DFT results

Crystal & Symmetry & System & Functional & Remark & Result \\
\hline
Hf4Co2CuRh & P4/mmm & - & MS-PBEl & doubtful: the cells may be in different spin or electronic states, so their differences needn't come from the stated change & near-Fermi-level density of states (DOS, window half-width ≈ 0.4 eV) 0.690 states/eV per atom \\
Hf5TaRu6 & Immm & (001) surface, 6.8 Å film & r2SCAN & - & near-Fermi-level density of states (DOS, window half-width ≈ 0.2 eV) 0.614 states/eV per atom \\
Co1 Si1 Zr1(010) slab & Pnma, No. 62 & 3.8 Å slab & PET-OMat-S (machine-learned potential) & - & surface energy γ 2.17 J/m^2 \\
Au1 In1 La1 & - & slab cut parallel to the (001) plane, ~12 Å thick, indexed on the ordered crystal's axes & r2SCAN & - & near-Fermi-level density of states (DOS, window half-width ≈ 0.2 eV) 0.654 states/eV per atom \\